Simulation summary

vdW-DF predicts that rhombohedral Sn3PtS8 [R-3m] (+1.6% (0001) biaxial strain) has an energy difference ΔE with respect to the unstrained lattice of 3.072 meV/atom and an average in-plane normal stress (+ tensile, − compressive) of 1.188 GPa.
PBE+D3 gives hexagonal rubidium graphite [P6/mmm] (-2% (0001) biaxial strain) a volume per atom of 13.4 Å^3/atom.
MACE-MPA-0 (machine-learned potential) predicts that NaInO2 [R-3m] (remark: without LO-TO splitting) has a highest optical phonon frequency at Γ of 458 cm-1.
DFT-PBEsol predicts that HfTiO4 [C2/m] (+1.6% biaxial strain in the (001) plane, other dimensions held) has a CBM effective mass of 0.85 m0.